* β-Si3N4, complex formed by a carbon-for-silicon substitution and a nitrogen monovacancy, on N bonded to 3 Si at 1.74 Å on average, magnetization 1 μB per cell at charge 0 and 0 μB per cell at charge -1, not the lowest-energy form at charge 0: HISS (remark: such values missed their lab check) emission bandwidth at 0 K for electron capture by a center of charge 0 0.63 eV, PL FWHM (0 K, hole capture, initial charge -1) 0.78 eV
* low-quartz SiO2(0001) with 5.6 HF per nm² in addition to 9.7 geminal silanols per nm², one impact of a neutral 25 eV Ar atom, perpendicular incidence, aimed 0.1 Å off the highest Si atom, path 0.63 Å from O (3.1 Å above the top) and 0.63 Å from H (2.6 Å above the top), substrate at 0 K: r2SCAN molecular dynamics (remark: the total energy wasn't well conserved; one trajectory, not a mean) highest recoil energy among the slab's silicon atoms 1.33 eV, highest recoil energy among the slab's oxygen atoms 11.08 eV, highest recoil energy among the slab's hydrogen atoms 0.84 eV, highest recoil energy among the slab's fluorine atoms 5.98 eV
* h-BN (space group P6_3/mmc), complex formed by a beryllium-for-boron substitution and a boron monovacancy, at the measured lattice, charge -1, spin 1/2, about C1 symmetry, nucleus: B with 3 N at 1.42 to 1.50 Å, 4.08 Å from the atom with the most spin: DD-PBE0 on HSE06 geometries isotropic hyperfine parameter a for ¹¹B 8.99 MHz, ¹¹B anisotropic hyperfine constant b (A∥ = a + 2b) 1.40 MHz, ¹¹B quadrupolar coupling constant CQ 3.23 MHz, spin density integrated over the atom's Voronoi cell 0.007 electrons
* unsupported 6-cation-layer (001) slab cleaved from ferroelectric o-ZrO2 (Pca21), polar axis [001], 1×2 slab with 2 OH⁻ added to the positively poled face and 2 H⁺ to the negatively poled face, 2 Zr replaced by Gd and 1 O removed per 53 Å² cell, Gd in the outermost cation layer of the negatively poled face: one-shot HSE06 on r2SCAN+rVV10 orbitals and geometries (remark: the same calculation in r2SCAN+rVV10 missed its lab check; includes a lasting rearrangement of the host; the doped film is only metastable with the dopants in the middle; includes a rearrangement of a face with the dopants in the middle) seg. energy w.r.t. mid-slab (favorable if negative) -0.233 eV per Gd